Simulation summary

Si: the Si(001) surface with 4 Cl and 2 Si added, structure 0bda2c
functional: PBEsol
E − E_start: -1.85 eV